Calculated properties

formula  symmetry  functional  rigidity modulus [GPa]  tensile modulus [GPa]
MoCoSi  Pnma  r2SCAN  120  310